At the HSE12s level, the (11-20) facet of ZnMoF6 [R-3, no. 148] (5.2 Å thick film) shows a calculated energy gap of 4.05 eV.